[DFT-r2SCAN] V₆Mo₂Mn (010) surface (C2/m, monoclinic), 4.3 Å thin film: vacuum work function = 4.71 eV
[optB88-vdW] Mn2CoNi3Au2N (Fmm2) (remark: doubtful: it includes the strain energy of another functional's geometry): ΔH_mix relative to Mn₂Ni₄Au₂N (I4/mmm) and Mn₂Co₄Au₂N (I4/mmm) = 4.838 meV/atom